[DFT (r2SCAN)] a-InGaZnO4 (cooling rate 270 K/ps), O atom (bonded to 3 Ga at 1.85 to 1.98 Å), defect-free, quenched sample 6 (remark: such values missed their lab check; a learned potential made the glass): C_Q(¹⁷O) = 4.82 MHz, quadrupolar asymmetry parameter ηQ = 0.49
[HSE06 ΔSCF on r2SCAN geometries] α-GaN, Mg-vacancy pair (Mg_Ga–Vac_N), charge 0, atom: Ga with 3 N at 1.95 Å, 1.9 Å from the defect (remark: such values missed their lab check, which had only other elements): Ga 2p core-electron binding energy shift (ΔCEBE) relative to the pristine lattice = 0.29 eV
[rev-vdW-DF2] the reaction BBB* → B2* + B* on Al-terminated Al3Ta(110): B···B distance in the TS, breaking bond = 3.14 Å, magnitude of the TS imaginary frequency with the slab atoms held fixed = 135 cm^-1, net QTAIM charge on the adsorbate in the transition state = -4.67 e, ZPVE correction to the forward barrier height = -0.04 eV
[RPBE//rev-vdW-DF2] surface reaction CH3NH_ads → CH2NH_ads + H_ads on single-crystal Ru(10-15) (remark: not checked against measurements): reaction energy at infinite separation of the adsorbed species = -0.03 eV
[r2SCAN on HSE06 geometries] m-ZrO2, C-vacancy pair (C_O–Vac_O), charge -1, spin 1/2, on the O site with 4 Zr at a mean 2.21 Å and the O site with 3 Zr at a mean 2.09 Å, about C1 symmetry, nucleus: Zr with 7 O at 2.06 to 2.28 Å, 3.39 Å from the atom with the most spin: net spin within the atom's Voronoi cell = 0.007 electrons
[DFT (r2SCAN)] amorphous multicomponent oxide with In, Ga and Zn cations in a mole ratio of 3:1:2, In atom (bonded to 5 O; to 6 O without the defect; 2.29 Å from the defect) at an O vacancy (charge +2; the missing O was bonded to 4 In; nearest metals In at 2.0 Å, In at 2.3 Å, In at 2.4 Å, In at 2.4 Å and Ga at 3.3 Å) (remark: not checked against measurements; a learned potential made the glass; includes a lasting rearrangement of the glass; without the cell's charged background, about 0.2 eV higher per unit of positive charge; with the core hole its sign may differ): In 1s XPS binding energy shift (initial-state approximation) referenced to the mean of all In sites in the defect-free film = 0.18 eV, initial-state In 1s core-level binding energy shift relative to the same atom in the defect-free structure = -0.15 eV
[r2SCAN+rVV10//rev-vdW-DF2] reaction Mo((CH3)3CN)2Cl* → Mo((CH3)3CN)2* + Cl* on Mo(110) (remark: the same calculation in rev-vdW-DF2 missed its lab check; the barrier may be too low, as DFT didn't follow the whole path): activation energy from the adsorbed reactant = 0.11 eV
[DFT (r2SCAN)] amorphous In-Ga-Zn oxide (In:Ga:Zn = 1:2:1), Zn atom (bonded to 5 O; 3.79 Å from the defect) at an O vacancy holding one H (charge -1; as H on metal; the missing O was bonded to 3 In and 1 Ga; nearest metals Ga at 2.3 Å, In at 2.3 Å, In at 2.4 Å, In at 2.5 Å and Zn at 3.1 Å) (remark: not checked against measurements; a learned potential made the glass; it may ionize in a larger cell; metals trap two of the electrons, and in HSE06 such forms are almost never as stable as charge +1; includes a lasting rearrangement of the glass; without the cell's charged background, about 0.2 eV higher per unit of positive charge; with the core hole its sign may differ): Zn 1s XPS binding energy shift (initial-state approximation) referenced to the mean of all Zn sites in the defect-free film = -0.40 eV, initial-state Zn 1s core-level binding energy shift relative to the same atom in the defect-free structure = 0.17 eV
[rev-vdW-DF2//r2SCAN+rVV10] adsorbate-free P-terminated Si(001) surface with 2×1 periodicity, neutral P atom on Si's site, 2.36 nm² cell (remark: r2SCAN+rVV10 missed its lab check): E_seg(9→2), negative = favourable = 0.27 eV, energy change on moving the atom from the ninth to the third layer, between dimer rows = 0.27 eV, third-layer segregation energy under a dimer row, referenced to the ninth layer, negative if favourable = -0.36 eV, segregation energy from layer 9 to layer 4 (between dimer rows), negative if favorable = 0.19 eV, segregation energy from layer 9 to layer 4 (beneath a dimer row), negative if favorable = -0.19 eV, segregation energy from the ninth to the sixth atomic layer, negative if favourable = 0.02 eV
[one-shot HSE06 on r2SCAN+rVV10 orbitals and geometries] freestanding (11-20)-oriented film of wurtzite AlN (P63mc, 10 cation layers thick), bare (remark: not checked against measurements): γ_surf (mean of both faces) = 2.45 J/m2, total energy minus that of bulk wurtzite (B4, P63mc) = 408.7 meV per cation
[DFT (r2SCAN)] interstitial Mo in amorphous Nb2O5, charge +6, Fermi level at mid-gap, mean over cells' lowest sites (remark: not checked against measurements; a learned potential made the glass): E_sol vs. bulk Mo = -5.14 eV, solution energy relative to a free molybdenum atom = -10.76 eV
[ωB97M-V without VV10//ωB97X-D3(BJ)] gaseous W(PF3)2, name: bis(trifluorophosphine)tungsten (remark: not checked against measurements): rotationally averaged electronic polarisability in the static limit = 15.9 Å3